DFT results

PBE gives SnZrO4 (I4_1/a, no. 88) (remark: doubtful: the cell and its end members may not have kept one structure) an energy of mixing from SnO2 and ZrO2 in the P42/nmc structure of -17.56 meV/atom.

PBE predicts that ZrSn3O8 (I-42m) (remark: doubtful: the cell and its end members may not have kept one structure) has an energy of mixing from SnO2 and ZrO2 in the P42/nmc structure of -7.123 meV/atom.